First-principles data

Ba2Ga6IrRu in Fm-3m, palladium substitutional on ruthenium (Pd_{Ru}), substituted fraction x = 1/4
functional: r2SCAN meta-GGA
remark: doubtful
substitutional energy: -0.39 eV

HfPdGe in P31m, Bi substituting for Ge (next to 6 Hf and 3 Pd), 1 in 9
functional: optPBE-vdW
remark: doubtful: it includes the strain energy of another functional's geometry
substitutional energy: 2.03 eV

As3Ga5InP3 in P3m1, zinc substitutional on indium (Zn_{In}), substituted fraction x = 1/4
functional: MACE-MPA-0 (machine-learned potential)
substitutional energy: -0.29 eV

RuB2 in Pmmn, Mg substituting for Ru, 1 in 8
functional: HSE06 hybrid DFT
remark: doubtful: it includes the strain energy of another functional's geometry
substitutional energy: 3.05 eV

Sr3Ta2O7 in I4/mmm, Nb substituting for Ta, 1 in 4
functional: DFT (PBEsol)
substitutional energy: 0.05 eV

CSi11 in Pmm2, bismuth substitutional on silicon (Bi_{Si}) (site 5 of 7), substituted fraction x = 1/44
functional: mBEEF
remark: doubtful: it includes the strain energy of another functional's geometry
substitutional energy: 1.81 eV

Heusler AlCo2Nb, iron substitutional on cobalt (Fe_{Co}), substituted fraction x = 1/16
functional: MACE-MPA-0 (machine-learned potential)
substitutional energy: -0.07 eV

La2O5Si in P2_1/c, lutetium substitutional on lanthanum (Lu_{La}) (8-fold site), substituted fraction x = 1/8
functional: r2SCAN meta-GGA
substitutional energy: 0.63 eV

As4Cd2Ge in Pnma, manganese substitutional on germanium (Mn_{Ge}), substituted fraction x = 1/4
functional: r2SCAN+rVV10
remark: doubtful
substitutional energy: 0.60 eV

C6Ti5Zr in P4/mmm, nitrogen substitutional on carbon (N_{C}) (site 3 of 4), substituted fraction x = 1/24
functional: HSE06 hybrid DFT
substitutional energy: -2.62 eV

Cl10K4ORu2 in I4/mmm, tellurium substitutional on chlorine (Te_{Cl}) (1-fold site), substituted fraction x = 1/20
functional: MACE-MPA-0 (machine-learned potential)
substitutional energy: 2.18 eV

Cu in Fm-3m, chromium substitutional (Cr_{Cu}), substituted fraction x = 1/27
functional: PET-OMat-S (machine-learned potential)
substitutional energy: 0.99 eV